Calculated properties

Ni5PdCu2 (I4/mmm) was studied in EAM (force field), where its lowest optical phonon frequency at Γ (imaginary shown as negative) equals 102.7 cm^-1. Within SevenNet-0 (machine-learned potential), CaSiSeO6 (P312) (in the unit cell of CaGeSeO6) is found to have a lowest optical phonon frequency at Γ (imaginary shown as negative) of 159.7 cm^-1. Within PET-MAD-S 1.6 (machine-learned potential), TaNb2 (Cmmm) is found to have a lowest optical phonon frequency at Γ (imaginary shown as negative) of 71.50 cm^-1. LaPt2Si (R-3m) was studied in PET-OMAD-S (machine-learned potential), where its lowest optical phonon frequency at Γ (imaginary shown as negative) equals 72.55 cm^-1. Within r2SCAN, ordered Ge0.5Sn0.5O2 (P21/c) is found to have a lowest optical phonon frequency at Γ (imaginary shown as negative) of 138.2 cm^-1, a κl,avg (300 K) of 20.53 W/(m K) and an isotopically pure lattice thermal conductivity κ_pure at 300 K, averaged over x, y and z of 21.24 W/(m K). PbSiGe2 (C2/m) (on the lattice of SnSiGe2) was studied in r2SCAN, where its lowest optical phonon frequency at Γ (imaginary shown as negative) equals 29.67 cm^-1. Within PET-OMAD-S (machine-learned potential), YZrBi (I4/mmm) is found to have a lowest optical phonon frequency at Γ (imaginary shown as negative) of 65.72 cm^-1. SrMg2P2O8 (R-3) was studied in SevenNet-0 (machine-learned potential), where its lowest optical phonon frequency at Γ (imaginary shown as negative) equals 54.82 cm^-1. Li2CdThTe4 (P2/m) was studied in r2SCAN, where its lowest optical phonon frequency at Γ (imaginary shown as negative) equals 30.60 cm^-1, its ε∞ (isotropic average) equals 8.362 and its orientationally averaged refractive index in the long-wavelength limit equals 2.892. Within PBEsol, Ga2Al2P3N (P3m1) is found to have a lowest optical phonon frequency at Γ (imaginary shown as negative) of 63.22 cm^-1. Within PET-OMat-S (machine-learned potential), Sc2NiBi (Amm2) is found to have a lowest optical phonon frequency at Γ (imaginary shown as negative) of 71.27 cm^-1. Zr8Fe3Ge (P422) was studied in PET-OMat-S (machine-learned potential) (remark: doubtful: it relaxed to a cell whose proportions differ from the given one's by over 8%), where its lowest optical phonon frequency at Γ (imaginary shown as negative) equals 73.32 cm^-1.